{"compound": "Hf₂CaSrO₆", "space_group": "P4/mmm", "method": "PBE", "remark": "doubtful", "hole mass (harmonic mean over directions) [m_e]": 1.209}
{"compound": "BaMgSeTe", "space_group": "R3m", "method": "GLLB-SC", "hole mass (harmonic mean over directions) [m_e]": 0.498}